Calculated properties

- single Cu adatom at a close-packed step on Cu(100) with Si in every other edge site: r2SCAN+rVV10 (remark: this method missed its lab check on barriers; the added element's arrangement is assumed) hopping barrier on the upper terrace 0.635 eV, hopping barrier along the step's foot 0.430 eV, barrier for descending the step by a hop, from its upper edge 0.666 eV, Ehrlich-Schwoebel barrier by a hop (descent saddle less terrace saddle) 0.041 eV, barrier for descending the step by exchange, from its upper edge 0.523 eV, Ehrlich-Schwoebel barrier by exchange (descent saddle less terrace saddle) -0.102 eV
- short-circuited ZrB$_{2}$(0001)/HfO$_{2}$(001)/ZrB$_{2}$(0001) capacitor with a polar Pca2_1 film and B-terminated electrodes, 8 cation planes thick, AlB2-type ZrB2 strained to fit the film, abrupt single-domain model, polarization counted from cubic fluorite: PBEsol with a finer k-mesh on r2SCAN+rVV10 geometries (remark: the same calculation in HSE06 missed its lab check) electron barrier (interface that the polarization points away from) 2.16 eV, electron barrier (interface that the polarization points toward) 2.84 eV, hole barrier (interface that the polarization points away from) 2.33 eV, hole barrier (interface that the polarization points toward) 1.66 eV
- aluminum substituting for gallium together with added hydrogen near the amorphous HfO$_{2}$/amorphous InGaZnO$_{4}$ interface, 6.4 Å into the amorphous InGaZnO4 from interface 1: HISS (remark: one site in one model; shallow levels aren't counted) stable charge across the gap of amorphous InGaZnO4 1 e
- single Zn adatom on Si(111), with one CH3 on each top Si atom: transition-state theory on r2SCAN+rVV10 (remark: this method missed its lab check on barriers; the prefactor is assumed, and may be tenfold off; only a scale, as the barrier is under 3 kT) rate per path of hopping in the easiest direction (25 °C) 4.9e+12 s⁻¹, rate per path of hopping in the easiest direction (100 °C) 6.5e+12 s⁻¹, rate per path of hopping in the easiest direction (250 °C) 9.5e+12 s⁻¹, rate per path of hopping in the easiest direction (400 °C) 1.3e+13 s⁻¹
- pair of neutral Ne and Pt atoms in vacuum, lowest electronic state found: scalar-relativistic r2SCAN highest occupied orbital energy (0.25 Å apart) -5.79 eV, highest occupied orbital energy (0.3 Å apart) -7.32 eV, highest occupied orbital energy (0.35 Å apart) -7.30 eV, highest occupied orbital energy (0.4 Å apart) -7.19 eV, highest occupied orbital energy (0.45 Å apart) -6.90 eV, highest occupied orbital energy (0.5 Å apart) -6.40 eV
- reaction Ti(N(CH3)2)2Cl* + AlH(CH3)2Cl* → Ti(N(CH3)2)2(CH3)Cl* + AlH(CH3)Cl* on Al-terminated Al3Ti(110): r2SCAN+rVV10//rev-vdW-DF2 (remark: this method puts whole depositions too far uphill) reaction energy (each species adsorbed separately) 0.02 eV
- wurtzite ZnO, Cu$_{\mathrm{i}}$ center, charge +1, no free-carrier scattering, 1e20 defects/cm³, averaged over directions: r2SCAN + T-matrix and Boltzmann transport (remark: this method missed its lab check on dopants that give free carriers; the defect's scattering is probably a little low) reduction of the lattice thermal conductivity at 300 K 44 %, added thermal resistivity at 300 K 16 m K/kW
- alpha-quartz SiO2 [P3221], Zr on Si's site next to a vacancy of O, charge +1, spin 1/2, about C1 symmetry, nucleus: O with 2 Si at 1.59 to 1.64 Å, 1.59 Å from the atom with the most spin: DFT-HSE06 (remark: this charge is never the stable one) principal ¹⁷O hyperfine value (smallest in size) -43.0 MHz, principal ¹⁷O hyperfine value (middle in size) -43.6 MHz, principal ¹⁷O hyperfine value (largest in size) -71.8 MHz, core-polarization part of the isotropic ¹⁷O hyperfine coupling 6.71 MHz